Simulation summary

HSE06+D3(BJ) run on SbNS2F6 (space group C2/m, #12), at 2 GPa (remark: without LO-TO splitting) finished: highest phonon wavenumber at q = 0 (without LO–TO splitting) = 1585 1/cm
PBEsol run on GaZr2P (space group Cmcm, #63) finished: ΔE_f = -1.09 eV atom⁻¹
PBEsol run on SrNiSi (space group P4/nmm), +1% biaxial strain in the (001) plane, other dimensions held finished: minimum optical phonon frequency ω_min at the Γ point (imaginary modes negative) = 81.71 1/cm
r²SCAN run on ZnScAsO (space group R-3m, #166) finished: effective mass of electrons = 1.00 m₀
r²SCAN run on CdPb3S2Se2 (space group R3m, #160) finished: calculated electronic band gap = 0.86 eV
DD-RSH-CAM run on rocksalt CaSe (space group Fm-3m, #225) finished: calculated electronic band gap = 3.55 eV; vs experiment: band gap = 3.85 eV (NaCl type, single crystal, 2 K, indirect, X conduction band to Γ valence band)
TM run on Al2BaSi2 (space group I4/mmm, #139) finished: ΔE_f = -0.34 eV atom⁻¹
PBEsol run on LaSrPSe (space group R3m, #160) finished: minimum optical phonon frequency ω_min at the Γ point (imaginary modes negative) = 97.40 1/cm
PET-OMat-S (machine-learned potential) run on Ni2GeO4 (space group Fd-3m, #227), under biaxial strain of +1% in the (001) plane finished: minimum optical phonon frequency ω_min at the Γ point (imaginary modes negative) = 144.3 1/cm
LDA run on SnCsCl3 (space group I4/mcm, #140) finished: incompressibility = 30 GPa
r2SCAN+D3(BJ) run on W2Mo2Se7S (space group Cm, #8), uniaxially strained by -0.5% along [001] finished: distance from W to its farthest first-shell neighbor = 2.526 Å, ⟨ε_⊥⟩ = 0.097 %
HSE06+BSE run on AlBiF6 (space group R-3, #148), at the lattice parameters of BiGaF6 finished: E_b (lowest direct exciton) = 1.747 eV, E_opt (first bright exciton) = 5.495 eV, refractive index n at 589 nm with electron-hole interaction = 1.669
PET-OMat-S (machine-learned potential) run on CuPdCaP2 (space group I-4m2, #119) (remark: without LO-TO splitting) finished: highest phonon wavenumber at q = 0 (without LO–TO splitting) = 411 1/cm
HSE06 run on Ti2CuAg3 (space group P-6m2), +1.5% biaxial strain in the (11-20) plane, other dimensions held finished: D(E) averaged from about 0.2 eV below to about 0.2 eV above E_F = 0.585 states/eV per atom, E(ε) − E(0) = 5.832 meV/atom, direction-averaged in-plane stress σ_ip (positive for tension) = 3.652 GPa
r²SCAN run on IrZrGe (space group P-6m2, #187) finished: mass per unit volume = 11.75 g/cm^3, average nearest-neighbor distance ⟨d_NN⟩ = 2.655 Å, a-axis length = 4.350 Å, length of lattice vector c = 3.071 Å, ⟨d⟩ from the Zr site to its 14 NNs = 2.962 Å
r²SCAN run on GaSrP (space group P3m1, #156) finished: minimum optical phonon frequency ω_min at the Γ point (imaginary modes negative) = 124.6 1/cm
MACE-MPA-0 (machine-learned potential) run on Al4GaP3Se3 (space group Pmm2) finished: ΔE_f = -0.69 eV atom⁻¹
PBEsol+D3 run on Cs2HgSiSe4 (space group I-42m) (remark: doubtful) finished: effective mass of electrons = 0.52 m₀
PET-OMAD-S+D3(BJ) (machine-learned potential) run on CaAsS3 (space group R-3, #148) finished: volume = 22.5 Å^3/atom
SevenNet-l3i5 (machine-learned potential) run on IrYPO (space group P4/nmm, #129) finished: incompressibility = 112 GPa
PBEsol run on Pd2CaSb (space group R-3m, #166) finished: ΔE_f = -0.72 eV atom⁻¹
HSE06+D3(BJ) run on MoTaS3Te (space group P3m1, #156) finished: net magnetic moment μ = 0.15 Bohr magnetons per atom
evGW0@r2SCAN run on herzenbergite (SnS), under biaxial strain of +3% in the (100) plane (remark: doubtful: the result may owe much to the strain of another method's geometry) finished: calculated electronic band gap = 1.75 eV; vs experiment: unstrained SnS (Pnma): band gap = 1.1 eV
r²SCAN run on cubic Laves phase Co2Ti, under biaxial strain of +1% in the (110) plane finished: mass per unit volume = 7.637 g/cm^3, average nearest-neighbor distance ⟨d_NN⟩ = 2.456 Å, minimum first-shell coordination distance d_min of Ti = 2.719 Å, distance from Ti to its farthest first-shell neighbor = 2.871 Å, ε_zz (z normal to the (110) plane) = -0.721 %